{"formula": "ScAg", "case": "(110) film, about 12 Å thick, with Cd for the outermost Sc", "xc": "DFT-PBEsol", "work function [eV]": 4.1}
{"formula": "BiSb3SeSTe4", "case": "sheet", "xc": "DFT (LDA)", "calculated band gap [eV]": 0.6}
{"formula": "hexagonal MnNbC2", "sg": "#194", "case": "(10-10) facet, d_slab = 9.8 Å", "xc": "DFT-r2SCAN", "remark": "doubtful: it includes the strain energy of another functional's geometry", "surface energy [J/m2]": 1.7}
{"formula": "NiSi2", "sg": "I4/mcm", "case": "(100) surface, 5.5 Å film", "xc": "DFT-r2SCAN", "surface energy [J/m2]": 1.2}